| Crystal | Space group | Theory | Calculated minimum vertical gap between the valence and conduction bands [eV] |
|---|---|---|---|
| tetragonal Cs$_2$BaCaSb$_2$ | P4/nmm | HSE | 1.71 |